SbB3O6 (C2) / r2SCAN meta-GGA / formation energy: -2.29 eV/atom
Ti3CN (C2/m), (131) surface / r2SCAN meta-GGA / surface energy: 1.99 J/m2
Cu2S (P43212), temperature: 600, bands: hse06, carriers: holes, doping: 19 / perturbation theory (r2SCAN) / electronic permittivity, as AMSET was given it: 11.7
intermetallic Rh<sub>3</sub>Ga<sub>7</sub> (Im-3m) / r2SCAN meta-GGA / net magnetic moment: 0.00 μB/atom